DFT results

| crystal | space group | system | lab value | method | result |
|---|---|---|---|---|---|
| wurtzite lithium bromide | - | - | - | r2SCAN, for one domain at 0 K | size of the longitudinal piezoelectric coefficient d along c 16.3 pC/N |
| Sn2ZrO6 | No. 136 | temperature: 300, mass of: Zr, mass: 27.0 | - | Boltzmann equation in PET-MAD, on a structure that the potential relaxed and DFT didn't, with Zr's mass set to 27 | mean lattice thermal conductivity at 300 K by the Boltzmann equation in a learned potential, with one element's mass changed 23.75 W/(m K); lattice thermal conductivity in its best direction at 300 K by the Boltzmann equation in a learned potential, with one element's mass changed 24.24 W/(m K); lattice thermal conductivity in its worst direction at 300 K by the Boltzmann equation in a learned potential, with one element's mass changed 23.50 W/(m K); ratio of the best direction's lattice thermal conductivity to the worst's at 300 K by the Boltzmann equation in a learned potential, with one element's mass changed 1.03; mean lattice thermal conductivity with one isotope of each element at 300 K by the Boltzmann equation in a learned potential, with one element's mass changed 24.79 W/(m K); mean width of the phonons, as a share of their frequency, at 300 K by the Boltzmann equation in a learned potential, with one element's mass changed 1.00 % |
| hafnium dichloride (HfCl2) | No. 194 | - | - | r2SCAN+D4 | energy of formation -1.85 eV/atom |
| MnCu2S2 | No. 5 | temperature: 300 | - | Boltzmann equation in PET-OMat, on a structure that the potential relaxed and DFT didn't | mean width of the phonons, as a share of their frequency, at 300 K by the Boltzmann equation in a learned potential 6.33 %; share of the lattice thermal conductivity that is tunnelling between modes at 300 K by the Boltzmann equation in a learned potential 21.16 %; share of the heat-carrying phonons' scattering that is by four-phonon collisions at 300 K by the Boltzmann equation in a learned potential 16.5 %; free path beyond which half of the heat is carried at 300 K by the Boltzmann equation in a learned potential 18.8 nm |
| molybdenum(VI) oxide (MoO3) | No. 161 | - | MoO3 (orthorhombic, Pnma): cohesive energy = 2136 kJ/mol, or 5.535 eV per atom (atomization energy at 0 K); MoO3 (rhombic, Pnma): density = 4.7 g/cm³ | r2SCAN+rVV10 | density 4.66 g/cm³; energy above competing phases 16 meV/atom; cohesive energy 5.72 eV/atom |
| Ti3AlSi3O12N | No. 146 | - | - | DFT (r2SCAN) | net moment 0.00 μB/atom |
| Cu7O8 | Immm | - | - | DFT (r2SCAN) | largest atomic moment 0.72 μB; magnetisation 0.08 T; size of the spin polarisation at Fermi level 14 %; lead of parallel spins over the best other order -25 meV per magnetic atom |
| Ni3Li | No. 44 | - | - | DFT (r2SCAN) | net moment 0.42 μB/atom |
| CuNi3Co4 | No. 187 | - | - | DFT (r2SCAN) | shear modulus 87 GPa; Young's modulus 230 GPa |
| HfRbCsO3 | No. 11 | - | - | DFT (r2SCAN) | net moment 0.00 μB/atom |
| Nb2ScN2 | No. 166 | - | - | r2SCAN+D4 | shear modulus 109 GPa; Young's modulus 286 GPa |
| ZnGa2SiN4 | I-42m | (102) surface | - | DFT (r2SCAN) | surface energy 2.20 J/m2 |
| Mg2SeS | No. 166 | - | - | HSE06 with spin-orbit coupling where it matters, over all directions | mean electron mass 0.50 m_e |
| columbite-type manganese metavanadate | - | - | - | r2SCAN+U with the gap of HSE06, with independent particles | film's extinction coefficient k at 193 nm 1.35; film's refractive index n at 193 nm 1.98 |
| trifluorosulfonium tetrafluoroborate ((SF3)(BF4)) | No. 62 | - | - | DFT (r2SCAN) | density 2.44 g/cm³; energy above competing phases -30 meV/atom; cohesive energy 4.06 eV/atom |
| Y2Sc2Te3Se2S2 | P2/m | - | - | strained cells' levels (r2SCAN, without spin-orbit coupling) | holes' deformation potential 2.9 eV |
| Sn2Ru4TiZr | No. 123 | - | - | hybrid DFT (HSE06) | calculated least direct gap 0.58 eV |
| NbHgHS2 | No. 187 | - | - | r2SCAN+rVV10 | energy of formation -0.78 eV/atom |
| W3N | R-3c | - | - | DFT (r2SCAN) | volume 13.2 Å³/atom |
| BeLiP(10-11) surface | No. 160 | - | - | DFT (r2SCAN) | surface energy 0.71 J/m2 |
| K4NaBa | P4mm | - | - | revTPSS | volume 66.2 Å³/atom |
| Ti3BeB5 | Pmma | - | - | DFT (r2SCAN) | shear modulus 240 GPa; Young's modulus 537 GPa |
| diyttrium carbide electride | - | - | - | Meep, on r2SCAN+D4 | wire-grid extinction ratio at 248 nm 19.3 dB; wire-grid transmittance at 248 nm 45 % |
| MnCo5Ge2 | P4/mmm | - | - | DFT (r2SCAN) | largest atomic moment 3.34 μB; magnetisation 1.30 T; size of the spin polarisation at Fermi level 7 %; lead of parallel spins over the best other order 80 meV per magnetic atom |